First-principles data

Q: What does HSE06 give for an O atom (bonded to 2 Si at 1.64 Å with an angle of 138°; 2.5 Å from the defect's centre; 0.1 Å into the Si0.75Ge0.25 from the Si0.75Ge0.25/SiO2 interface at the channel's lower face) at interstitial H (charge 0; spin moment 1 μB; 1.4 Å into the amorphous SiO2 from the Si0.75Ge0.25/SiO2 interface at the channel's lower face) in a stack of HfO₂/SiO₂ on Si₀.₇₅Ge₀.₂₅(001) pseudomorphically strained to Si (remark: one small model of the interface; the alloy is an ordered stand-in)?
A: The intrinsic-atomic-orbital (IAO) charge of O (ground state) is -0.90 e.